[PET-OMAD-S (machine-learned potential)] Nb₃Si₂(100) surface in P4/mbm, #127, 16.8 Å film: surface energy per unit area = 2.57 J m-2
[r2SCAN] La₃Zn₂(101) surface in I4/mmm, #139, 11.0 Å film: surface energy per unit area = 0.98 J m-2
[r2SCAN+SOC] Y6SiTe3S2 in C2/m, (100) surface, 10.0 Å film (remark: doubtful: it includes the strain energy of another functional's geometry): surface energy per unit area = 1.23 J m-2
[r2SCAN] Mn₆Co₅Pt(001) surface in Immm, #71, 6.1 Å film: surface energy per unit area = 2.38 J m-2
[r2SCAN] NbMoGe₄(110) surface in C2/m, #12, 9.3 Å film: surface energy per unit area = 1.66 J m-2
[LDA] V4Cr in R-3m, (10-11) surface, 6.9 Å film (remark: doubtful: it includes the strain energy of another functional's geometry): surface energy per unit area = 3.27 J m-2
[LDA] MgZn₄Se₄Te(010) surface in Imm2, #44, 4.1 Å film (remark: doubtful: it includes the strain energy of another functional's geometry): surface energy per unit area = 0.48 J m-2
[BEEF-vdW] CuAl2-type AgIn₂(100) surface, 10.2 Å film (remark: doubtful: it includes the strain energy of another functional's geometry): surface energy per unit area = 0.65 J m-2